First-principles data

tetragonal CNTi$_{2}$ [P4/mmm, tetragonal], +0.8% uniaxial strain along [100] | DFT (PBEsol) | lowest ω$_{opt}$(Γ) (< 0 if imaginary): 295.9 cm^-1
HfMoTiO6 [Imm2] | MACE-MPA-0 (machine-learned potential) | lowest ω$_{opt}$(Γ) (< 0 if imaginary): -104.6 cm^-1
cubic CoSiV [F$\bar{4}$3m, cubic], +3% uniaxial strain along [001] | AM05 | lowest ω$_{opt}$(Γ) (< 0 if imaginary): 293.2 cm^-1
tetragonal ordered Cd$_{0.5}$Zn$_{0.5}$S [P$\bar{4}$m2, tetragonal] | DFT (PBE) | lowest ω$_{opt}$(Γ) (< 0 if imaginary): 68.99 cm^-1 | mean electronic dielectric constant ε$_{∞}$: 6.124 | directionally averaged long-wavelength refractive index: 2.475
cubic InLi$_{2}$Pb [Fm$\bar{3}$m, cubic] | DFT (PBEsol) | lowest ω$_{opt}$(Γ) (< 0 if imaginary): 72.21 cm^-1
cubic BaB$_{6}$ (barium hexaboride) [Pm$\bar{3}$m, cubic] | r2SCAN meta-GGA | lowest ω$_{opt}$(Γ) (< 0 if imaginary): 195.6 cm^-1
trigonal ordered GaAs$_{0.5}$Sb$_{0.5}$ [P3m1, trigonal], on the lattice of Al2AsSb | DFT (PBE) | lowest ω$_{opt}$(Γ) (< 0 if imaginary): 44.00 cm^-1
tetragonal BiGa$_{5}$Sb$_{4}$ [I$\bar{4}$m2, tetragonal] | DFT (PBE) | lowest ω$_{opt}$(Γ) (< 0 if imaginary): 34.65 cm^-1
tetragonal BaIK$_{3}$Se$_{2}$ [P4/mmm, tetragonal], on the lattice of K3BaSe2Br | PET-OMat-S (machine-learned potential) | lowest ω$_{opt}$(Γ) (< 0 if imaginary): -32.87 cm^-1
rhombohedral ZnSnO$_{3}$ (zinc metastannate) [R32, rhombohedral] | DFT (PBEsol) | lowest ω$_{opt}$(Γ) (< 0 if imaginary): 99.04 cm^-1
orthorhombic BiKO$_{6}$Sn$_{2}$ [Amm2, orthorhombic] | SevenNet-l3i5 (machine-learned potential) | lowest ω$_{opt}$(Γ) (< 0 if imaginary): 49.64 cm^-1
hcp aluminum, +1.5% shear strain between [1-100] and [11-20] | DFT (PBE) | lowest ω$_{opt}$(Γ) (< 0 if imaginary): 139.7 cm^-1
BAs (boron arsenide), 2D form | DFT (PBEsol) | lowest ω$_{opt}$(Γ) (< 0 if imaginary): 195.2 cm^-1
alpha-LiAlO2 [R-3m], -0.5% uniaxial strain along [0001] | RPBE | lowest ω$_{opt}$(Γ) (< 0 if imaginary): 224.4 cm^-1 | mean electronic dielectric constant ε$_{∞}$: 3.098
rhombohedral ordered Ge$_{0.25}$Si$_{0.75}$ [R3m, rhombohedral], +2.4% biaxial strain in the (0001) plane, other dimensions held | Tersoff (force field) | lowest ω$_{opt}$(Γ) (< 0 if imaginary): 140.6 cm^-1
RhCuAl2 [P4/mmm], -1% biaxial strain in the (001) plane | PET-OMAD-S (machine-learned potential) | lowest ω$_{opt}$(Γ) (< 0 if imaginary): 133.3 cm^-1